First-principles data

[phonons alone in r2SCAN, at 300 K] Ni2TiIn (Fm-3m, #225): electron mean free path λ at 300 K (r2SCAN, with any SOC correction) = 2.2 nm, intrinsic (phonon-limited) resistivity ρe-ph at T = 300 K (r²SCAN plus SOC correction, if any) = 55.53 micro-ohm cm
[r2SCAN] Y4CN (Imma): ΔHf = -0.82 eV/atom
[HSE06+D3] Bi2SbTe3 (P-3m1): computed E_gap = 0.00 eV
[r2SCAN, Reuss's bound at 300 K] Ga2Ti2O7 (P-1, #2): r2SCAN Reuss-averaged bulk modulus at 300 K = 196.5 GPa
[r2SCAN+U, with HSE06's ε∞] βI-Li2CoSiO4: maximum electromechanical coupling coefficient k_t² = 7.7 %, g33,max = 118.0 mV m/N, maximum piezoelectric energy-harvesting FOM (e31,f)²/(ε_0ε_r) = 8.1 GPa, maximum thickness-shear mode (TSM) coupling k² = 9.1 %
[HSE06] CdAlSbTe (Pca2_1, #29): computed E_gap = 1.84 eV
[r2SCAN] Rb2Sc4O7(11-21) slab (P-31m, #162): surface energy σ = 1.02 J/m2
[r2SCAN] MnCo3Ga4 (Cm, #8) (remark: the magnetic order is undecided): largest local moment = 3.39 μB, magnetisation μ0M = 0.83 T, magnitude of the spin polarization at the Fermi level = 37 %